hexagonal In7Sn3 (P63mc), Hg(In) center (6-fold site), 1/28 substitution; MACE-MPA-0 (machine-learned potential); substitution energy 0.0 eV
In3GaAl2P6 (Pm), neutral P-on-Al antisite (site 1 of 2), 24-atom cell; HSEsol; computed largest energy gap near the Fermi level 0.378 eV; computed ε(lowest unoccupied) − ε(highest occupied) 0.215 eV
orthorhombic YCuSnS3 (Ama2), Ag(Cu) center, 1/6 substitution; HSE06 hybrid DFT; substitution energy 0.6 eV
tetragonal Zr4NbPd3 (P4/mmm); DFT-LDA; DOS near E_F (about ±0.2 eV) 1.120 states/eV per atom
trigonal TiMn2O6(10-10) slab (P-31m), 16.5-Å-thick slab; PET-OMat-S (machine-learned potential) (remark: not the ground state); specific surface energy 1.6 J/m²
monoclinic Sr2Sc2Ag2TeSe5 (Cm); HSE06 hybrid DFT; median of the energy distribution of optical transitions 5.359 eV
MgZnSiO4 (C2/m), In substituting for Si, 1 in 4; Hartree-Fock; cell spin magnetic moment 1 μ_B; largest local magnetic moment (spin contribution) 0.865 μ_B
tetragonal TaNb4Cu4Si4 (I4/m); LDA (VWN); DOS near E_F (about ±0.4 eV) 0.333 states/eV per atom
monoclinic VSn2S2Se4 (Cm), sheet, 1 monolayer; rVV10 (remark: doubtful); electron work function 5.7 eV
monoclinic Sr2Pt2Al3(100) slab (C2/m), 9.7-Å-thick slab; r2SCAN+SOC; DOS near E_F (about ±0.2 eV) 0.476 states/eV per atom
tetragonal BaRhAl6 (P4/mmm), neutral Rh(i) center, 32 atoms/cell; SCAN+rVV10; DOS near E_F (about ±0.4 eV) 0.373 states/eV per atom
monoclinic YCu6Ga6 (C2/m), Hg(Ga) center (site 3 of 3), 1/12 substitution; r2SCAN meta-GGA; DOS near E_F (about ±0.4 eV) 0.249 states/eV per atom
chalcopyrite ZnGeP2 (I-42d), Sn substituting for Ge, 1 in 16; vdW-DF (remark: doubtful: it includes the strain energy of another functional's geometry); substitution energy 0.2 eV
tetragonal Ta2TiO6 (P42/mnm), neutral Ta(Ti) center, 36 atoms per supercell, pure elements as reference; r2SCAN meta-GGA; defect formation enthalpy ΔH_f 2.0 eV
hexagonal Ti6Bi2P(10-10) slab (P-62m), 12.5-Å-thick slab; AM05 (remark: doubtful: it includes the strain energy of another functional's geometry); specific surface energy 1.2 J/m²
monoclinic HfZr2NbZn8 (Cm), neutral Hf(Zn) center (site 3 of 4), 36 atoms/cell; DFT (PBEsol); DOS near E_F (about ±0.4 eV) 0.847 states/eV per atom
PtCu3 (P63/mmc); r2SCAN meta-GGA; computed band gap 0.0 eV; vs experiment: PtCu3 (disordered fcc (A1), Fm-3m): band gap = 0 eV (metallic, no gap)
tetragonal Hf2NiZnN(100) slab (P4/nmm), 8.5-Å-thick slab; r2SCAN+SOC (remark: doubtful: it includes the strain energy of another functional's geometry); specific surface energy 1.8 J/m²
tetragonal SrScAs (I4/mmm); DFT (PBEsol); bulk modulus B_0 52 GPa
orthorhombic CaTiN2(100) slab (Pmmn), 3.6-Å-thick slab; HSE06 hybrid DFT; mean nearest-neighbour distance 1.947 Å; film thickness t from the outermost nuclear positions 1.904 Å; minimum atomic pair distance r_min 1.794 Å
orthorhombic ZnGeO3 (Pnma), Ga(Zn) center, 1/8 substitution; r2SCAN+D3(BJ)-ATM+SOC; computed largest energy gap near the Fermi level 2.517 eV; computed ε(lowest unoccupied) − ε(highest occupied) 0.000 eV
monoclinic K2HOCl(100) slab (P21/m), 12.1-Å-thick slab; WC (remark: doubtful: it includes the strain energy of another functional's geometry); specific surface energy 0.2 J/m²
orthorhombic Ba4MgZnBi4 (I222); HSE06 hybrid DFT; formation energy per atom -0.9 eV/atom
cubic VCrRuGa (F-43m); SCAN+rVV10 (remark: doubtful: it includes the strain energy of another functional's geometry); formation energy per atom -0.4 eV/atom
trigonal PdAuNiSn2 (P3m1), Bi(Sn) center (next to 3 Ni and 3 Pd), 1/12 substitution; HSE06 hybrid DFT; substitution energy 0.9 eV
PdTl2Cl6 (Fm-3m); PBEsol+DMFT; largest screened d-shell local moment in the paramagnetic phase 0.000 μ_B; instantaneous d-shell moment (maximum over sites) 1.067 μ_B
gray As (R-3m); r2SCAN+D3(BJ); unit-cell edge length a 3.756 Å; lattice constant c 10.62 Å; volumetric mass density 5.752 g/cc; mean nearest-neighbour distance 2.512 Å; average interlayer spacing 3.540 Å; vs experiment: a = 3.76, c = 10.555 Å (arsenic structure, 299 K, X-ray diffraction), density = 5.73 g/cm³ (gray arsenic (α))
cubic Se (Pm-3m); HISS; DOS near E_F (about ±0.4 eV) 0.410 states/eV per atom
L12 MnPt3, Ge(Mn) center, 1/8 substitution; TM; DOS near E_F (about ±0.4 eV) 0.759 states/eV per atom; DOS spin polarization near E_F 23.41 %; cell spin magnetic moment 31.12 μ_B; largest local magnetic moment (spin contribution) 3.836 μ_B
triclinic MgCd3Hg2Te6 (P1), P(Te) center (site 1 of 6), 1/12 substitution; r2SCAN+D4+SOC (remark: doubtful: it includes the strain energy of another functional's geometry); substitution energy 1.5 eV
RbCrS2O8 (P-3), N substituting for O (4-fold site), 1 in 24; revM11 (remark: doubtful); computed largest energy gap near the Fermi level 8.715 eV; computed ε(lowest unoccupied) − ε(highest occupied) 8.715 eV; cell spin magnetic moment 8 μ_B; largest local magnetic moment (spin contribution) 2.904 μ_B
cubic Sr2FeTaO6 (Fm-3m), neutral Va(O) center, 30 atoms/cell; HSE06 hybrid DFT (remark: not the ground state; doubtful: the run may have ended in a false, metastable or unconverged electronic or spin state); computed ε(lowest unoccupied) − ε(highest occupied) 0.000 eV; largest local magnetic moment (spin contribution) 4.123 μ_B